DFT results

| compound | space group | method | formation energy [eV per atom] |
|---|---|---|---|
| C17H16O2 | P-1 | r2SCAN+rVV10 | -0.13 |